Computed values

clean TiN (100) facet, MoO2Cl2 adsorbed on a full inhibitor layer of 1,2,4-triazole (bound by triazole → C2H2N3* + ½ H2; 5.6 per nm²), 1.78 nm² supercell / optB88-vdW//r²SCAN+rVV10 (remark: not checked against measurements) / energy of molecular adsorption, with negative values meaning bound -1.00 eV
gaseous CHF2CF2CH2F, name: 1,1,2,2,3-pentafluoropropane / ωB97M-V//ωB97X-D3(BJ) (remark: not checked against measurements; spin-contaminated; not a one-electron transition, so may not be a spectrum's first strong band; the ion is at best metastable) / VDE of the anionic complex of weakly interacting fragments 4.95 eV
interstitial N<sub>2</sub> in amorphous InGaZnO_x (In:Ga:Zn = 4:2:3), charge 0, as an N2 molecule, with N bonded to Zn at 2.42 Å, and N bonded to Zn at 2.27 Å / DFT (r2SCAN) (remark: a learned potential made the glass) / N–N bond length 1.095 Å / harmonic frequency of the defect's highest localized mode with the host clamped 2366 1/cm / mean Bader charge on those nitrogen atoms -0.06 e
amorphous Si3N4 with 4.3 NH2 and 4.3 NH per nm², reaction Mo(CO)6 → Mo(CO)5* + CO, 1.16 nm² cell, gas at 10 Pa / transition-state theory on rev-vdW-DF2//r²SCAN+rVV10 (remark: not checked against measurements; its edge-sharing tetrahedra may be unusually reactive; one patch of a glass that a learned potential made; the slab has a lower form) / E<sub>a</sub> for desorption of the gaseous product (Arrhenius, 250 °C) 0.20 eV / log10 k in s⁻¹ for the product desorption step at 250 °C 12.5
Li2AgPb [F-43m], r2SCAN structure / LAK + Boltzmann transport with a constant mean free path (remark: the same calculation in r2SCAN missed its lab check) / ordinary R<sub>H</sub> (295 K, B → 0) 2.39 ×10⁻¹⁰ m³/C
clean (110)-oriented GaAs surface, surface As atom (bonded to 3 Ga, and to Ga of the adsorbate; 0.2 Å below the adsorbate-free surface's top heavy atom) beside reacted GaMe3 (split into C2H6Ga (on As) and CH3 (on Ga)), surface coverage 0.74 nm⁻² / PBEsol ΔSCF on r²SCAN+rVV10 geometries (remark: its lab check passed, but had no case like this; other products may be lower) / As 3d5/2 core-level shift with respect to the substrate line 0.17 eV
initially bare RuAl(110), after adsorbing 4.0 Cl per nm², reaction Cl(g) → Cl(surface), 1.00 nm² cell / r²SCAN+rVV10 (remark: this method missed its lab check; r2SCAN+rVV10's magnetism here may be an artefact) / average reaction energy from zero to this coverage -3.87 eV
baddeleyite-type hafnium oxide, F<sub>O</sub>–F<sub>O</sub> complex, charge 0, on the O site with 3 Hf at 2.04 to 2.14 Å, atom: Hf with 5 O at 2.04 to 2.36 Å and 2 F at 2.20 to 2.58 Å, 1.9 Å from the defect / r²SCAN ΔSCF (remark: such values missed their lab check, which had only other elements; the frozen core may make Hf's shifts 10 to 20% too large) / Hf 4f binding energy shift with respect to the pristine bulk -0.29 eV / Hf 4f initial-state CLS vs. defect-free bulk 0.24 eV / final-state term of the Hf 4f CLS (referenced to the defect-free bulk) -0.53 eV
β-phase ZrF<sub>4</sub>(100), reaction Zr* + 4 F* + CH3CN(g) → Zr vacancy + ZrF4(CH3CN)(g) at a top Zr atom (originally bonded to 6 F), 1.54 nm² surface cell / ωB97M-V//r²SCAN+rVV10 (remark: not checked against measurements) / ΔE<sub>overall</sub> per atom removed 2.70 eV
N on O's site in amorphous In-Ga-Zn oxide (In:Ga:Zn = 5:1:6), at an O site originally bonded to Ga at 1.82 Å, Zn at 1.85 Å, In at 2.06 Å, Fermi level at the conduction band minimum, against ½N2 and ½O2 / DD-PBE0 (remark: a learned potential made the glass; not checked against measurements, and a related check on crystals missed; a single hole may be bound too weakly; one site in one model) / defect formation energy E^f[X^q] for q = 0 4.48 eV
the gas-phase reaction Mg(guan)2 → Mg(guan) + guan, guan: N,N'-diisopropyl-2-dimethylamidoguanidinato / a collision-limit estimate on ωB97M-V//PBE0-D3(BJ) (remark: not checked against measurements) / upper limit of log10 k∞ (k∞ in s⁻¹) at 200 °C -28.4 / upper limit of log10 k∞ (k∞ in s⁻¹) at 300 °C -19.7 / upper limit of log10 k∞ (k∞ in s⁻¹) at 400 °C -13.5
gas-phase dissociative electron attachment e⁻ + BMe2(SMe) → BMe2⁻ + SMe / CCSD(T)//ωB97X-D3(BJ) (remark: not checked against measurements) / 0 K thermochemical limit for the reaction 4.42 eV
non-crystalline In–Ga–Zn oxide with [In]:[Ga]:[Zn] = 10:1:1, O atom (neighbours In at 2.11 Å (which has 5 O), In at 2.23 Å (6 O), In at 2.25 Å (5 O), In at 2.42 Å (5 O); 2.62 Å from the defect) at an O vacancy (charge 0; the missing O was bonded to 3 In; nearest metals In at 1.8 Å, In at 1.8 Å, In at 3.0 Å, In at 3.2 Å and In at 3.5 Å), 1 eV broadening, energies calibrated against the measured ZnO peak / LAK with a full core hole on r²SCAN geometries (remark: not checked against measurements; a learned potential made the glass) / O K-edge absorption cross section at the 1st of 3 peaks 1.05 Mb / oxygen K-edge photoabsorption cross section at peak 2 of 3 0.69 Mb / O K-edge absorption cross section at the 3rd of 3 peaks 0.68 Mb
CHF<sub>3</sub>/Si(110):H, with each top-layer Si bonded to a single H, adsorbed as the whole molecule, 0.80 per square nanometre / rev-vdW-DF2//r²SCAN+rVV10 (remark: not checked against measurements) / E<sub>ads</sub> (negative for stable adsorption) -0.14 eV
4H-silicon carbide [P6<sub>3</sub>mc], Cu<sub>Si</sub>, polytype: 4H, defect charge: 0, total spin: 3/2, Si site: hexagonal, approx. defect point group: C3v / r²SCAN on HSE06 geometries / N↑ − N↓ summed over all C atoms 2.14 electrons / N↑ − N↓ summed over all Cu atoms 0.70 electrons / N↑ − N↓ summed over all Si atoms 0.17 electrons
3C-SiC crystal (F-43m) with 1.8×10²¹ gallium atoms per cubic centimeter incorporated on 3.7% of its carbon sites, neutral dopants on a regular lattice, r2SCAN cell of the dopant-free crystal, SOC off / LAK on r²SCAN geometries (remark: not checked against measurements; one dopant per cell can't show mixed charge states) / number of free carriers per dopant atom in the host bands 0.00
gas-phase SiH<sub>2</sub>Cl<sub>2</sub> activation by IrCl(CO)<sub>2</sub> through oxidative addition to yield Ir(SiH<sub>2</sub>Cl)Cl<sub>2</sub>(CO)<sub>2</sub> / PBE0-D3(BJ)//ωB97X-D3(BJ) (remark: the same calculation in ωB97M-V missed its lab check on transition metals' reaction enthalpies) / heat of reaction ΔH at 298 K -80.2 kJ/mol
gaseous Rh(MeCp)⁺, doublet, cation of: (methylcyclopentadienyl)rhodium / ωB97X-D3(BJ) / energy of zero-point vibrations 3.040 eV
gaseous TaF3Cl, name: chlorotrifluorotantalum / ωB97M-V//ωB97X-D3(BJ) (remark: not checked against measurements) / vertical ionization energy 8.74 eV / adiabatic IP 7.54 eV / vertical electron affinity 1.06 eV / AEA 2.00 eV / anion vertical electron detachment energy (VEDE) 2.73 eV
gaseous SiF3(dmae), name: (2-dimethylaminoethoxy)trifluorosilane / ωB97X-D3(BJ) / maximum F-Si-N angle 177 degrees / θ<sub>min</sub>(F–Si–O) 96 degrees / maximum F-Si-O angle 124 degrees / angle N-Si-O 82 degrees
ZrCl<sub>4</sub> on the bare ruthenium (0001) surface, adsorbed as the whole molecule, 0.99 per square nanometre / r²SCAN+rVV10 (remark: this method missed its lab check) / E<sub>ads</sub> (negative for stable adsorption) -3.24 eV
monoclinic (P21/c) HfO2 with W on 12.5% of the cation sites and compensating vacancies on 6.25% of the cation sites, stress-free, one quasi-random Hf26W4O64 cell / DFT (PBEsol) (remark: not checked against measurements) / orientationally averaged ε<sub>∞</sub> 5.12
clean C54-TiSi<sub>2</sub>(001), reaction Si-[C3H9Si]* + Hf(NMe2)4 → Si-Hf(NMe2)3* + [C3H9Si]NMe2* (Hf(NMe2)4 = tetrakis(dimethylamido)hafnium) at a full inhibitor layer of (dimethylamino)trimethylsilane (bound by SiMe3(NMe2) → SiC3H9* + C2H6N*; 1.3 per nm²), 1.57 nm² supercell / r²SCAN+rVV10 (remark: other bonds change too; the slab has a lower form) / d(Si–N) of the reacting pair at the TS 2.34 Å / reacting Si···Si separation at the saddle point 2.49 Å / d(Hf–Si) of the reacting pair at the TS 2.77 Å / d(Hf–N) of the reacting pair at the TS 2.21 Å
3L-MoS<sub>2</sub> with the stacking sequence AbA CaC AcA, stacking listed bottom to top, anions in uppercase / r²SCAN+rVV10 (remark: not checked against measurements) / fraction of the CBM state localized on layer 2 from the bottom 100 % / fraction of the CBM state localized on layer 3 from the bottom 0.00 %